Simulation summary

* Sc2RuZn4 (P4/nmm), Y_Sc (10-fold site), 1 in 8: hybrid DFT (HSE06) electronic density of states near the Fermi level (within about 0.4 eV) 0.169 states/eV per atom
* TiPt8 (I4/mmm), Li_Pt (next to 11 Pt and 1 Ti), 12.5% Li: DFT (PBEsol) electronic density of states near the Fermi level (within about 0.4 eV) 0.709 states/eV per atom
* Y3TaPt12 (P4/mmm): r2SCAN-L electronic density of states near the Fermi level (within about 0.4 eV) 0.473 states/eV per atom
* Pt9CuZn2 (P4/mmm), Au_Zn, 12.5% Au: hybrid DFT (HSE06) electronic density of states near the Fermi level (within about 0.4 eV) 0.611 states/eV per atom
* AuSn4Sb3 (Pmn21), Ga_Sn (site 1 of 3), 1 in 16: HSEsol electronic density of states near the Fermi level (within about 0.4 eV) 0.171 states/eV per atom
* Ti6PtAu (Pm-3): DFT (r2SCAN) electronic density of states near the Fermi level (within about 0.4 eV) 1.094 states/eV per atom
* Ba3Pb5 (Cmcm): DFT (r2SCAN) electronic density of states near the Fermi level (within about 0.4 eV) 0.466 states/eV per atom
* Nb4NiP (P4/mcc), neutral P_Ni, 24-atom cell: HISS electronic density of states near the Fermi level (within about 0.4 eV) 0.539 states/eV per atom
* Zr2WSi2 (P4/mbm), neutral V_Zr, 30-atom cell: DFT (PBEsol) electronic density of states near the Fermi level (within about 0.4 eV) 0.459 states/eV per atom
* ScPdAuAg (I-4m2), neutral V_Pd, 32-atom cell: r2SCAN+SOC electronic density of states near the Fermi level (within about 0.4 eV) 0.427 states/eV per atom
* NbRuCu (I4mm), Ti_Nb, 1 in 9: r2SCAN+SOC electronic density of states near the Fermi level (within about 0.4 eV) 0.456 states/eV per atom
* TiPtCu4 (F-43m), Pd_Pt, 25% Pd: DFT (r2SCAN) electronic density of states near the Fermi level (within about 0.4 eV) 0.482 states/eV per atom
* Ta3VCr7Al (P3m1), neutral Vac_Cr (site 2 of 3), 36-atom cell: hybrid DFT (HSE06) electronic density of states near the Fermi level (within about 0.4 eV) 0.565 states/eV per atom
* TaNbW2Se8 (P3m1): r2SCAN+rVV10 electronic density of states near the Fermi level (within about 0.4 eV) 0.361 states/eV per atom
* VZn8 (I4/mmm): DFT (PBEsol) electronic density of states near the Fermi level (within about 0.4 eV) 0.507 states/eV per atom, spin polarization ratio near the Fermi energy 12.43 %, largest single-site spin moment (m_max) 0.916 μ_B
* W2Mo5CrN8 (P3m1): optB86b-vdW electronic density of states near the Fermi level (within about 0.4 eV) 0.482 states/eV per atom